Simulation summary

With PBEsol ΔSCF on r2SCAN+rVV10 geometries, we obtain for a surface Ga atom (bonded to H and 3 O; 0.1 Å above the adsorbate-free surface's top heavy atom) beside reacted Si2H6 (split into H5Si2 (on O) and H (on Ga)) on clean β-Ga₂O₃(010) surface (surface coverage 0.73 nm⁻²) (remark: its lab check passed, but had no case like this; the surface is metastable, as it has a lower form; other products may be lower) a core-level Ga 2p3/2 binding-energy shift (relative to the substrate's own line) of 0.17 eV.
With PBEsol ΔSCF on r2SCAN+rVV10 geometries, we obtain for a surface Ga atom (bonded to 3 O, and to O of the adsorbate; 1.5 Å below the adsorbate-free surface's top heavy atom) beside the adsorbed product of the step O-Ta(NtBu)(NEt2)2* + H2O → O-Ta(NtBu)(NEt2)(OH)* + HNEt2 (earlier: Ta(NtBu)(NEt2)3 binds at O-H and loses NEt2 as HNEt2) on InGaZnO₄ (amorphous, 6.9 surface OH per nm²) (surface coverage 0.86 nm⁻²) (remark: its lab check passed, but had no case like this; one small patch, and a learned potential made the glass; the surface is metastable, as it has a lower form; the product may have lower forms) a core-level Ga 2p3/2 binding-energy shift (relative to the substrate's own line) of 0.52 eV.
With HSE06 ΔSCF on r2SCAN+rVV10 geometries, we obtain for a surface Ga atom (bonded to 3 N, and to O of the adsorbate; level with the adsorbate-free surface's top heavy atom; one of 2 alike) beside reacted RuO4 (split into O3Ru (on Ga and N) and O (on Ga)) on bare GaN(10-10) (coverage 1.01 per nm²) (remark: its lab check passed, but had no case like this; other products may be lower) a core-level Ga 2p3/2 binding-energy shift (relative to the substrate's own line) of 0.29 eV.
Calculations on a Ga atom (in a molecule with no bond to the surface; bonded to 3 C) of intact adsorbed GaEt3 on bare Rh(111) slab (surface coverage 1.01 nm⁻²) with PBEsol ΔSCF on r2SCAN+rVV10 geometries (remark: not checked against measurements; at best metastable, as a reacted form is lower; a charge-transfer final state, so the main line may lie higher) yield a core-level Ga 2p3/2 binding-energy shift (relative to Ga bonded to 3 C in gaseous GaEt3, after adding the adsorbate-free surface's work function) of -0.46 eV.